Simulation summary

compound & case & functional & remark & base-10 logarithm of the per-bond reaction rate in s⁻¹ under equilibrium with the gas phase (p = 1 bar, T = 25 °C) \\
\hline
amorphous Ta2O5 & reaction Ta-O + H2O → Ta-OH + H-O of one molecule with one Ta-O bond, at one 2.06 Å bond picked for a low transition state, with the attacked Ta bonded to 5 O, and the leaving O to 2 Ta at an angle of 139° to the bond & transition-state theory on r²SCAN+rVV10 & not checked against measurements; a learned potential made the glass; other bonds change too; may be several orders of magnitude too high; the search is unsure in glasses with a metal; the attacked bond doesn't fully break; no tunnelling or back reaction & 8.4 \\
glassy Al$_{2}$SiO$_{5}$ & reaction Si-O + NH3 → Si-NH2 + H-O of one molecule with one Si-O bond, at a representative 1.57 Å Si–O bond, attacked Si coordinated by 4 O, leaving O by 1 Si and 1 Al, Si–O–Al angle 162° & transition-state theory on r²SCAN+rVV10 & not checked against measurements; a learned potential made the glass; other bonds change too; may be several orders of magnitude too high; the search is unsure in glasses with a metal; the attacked bond doesn't fully break; no tunnelling or back reaction & -50.0 \\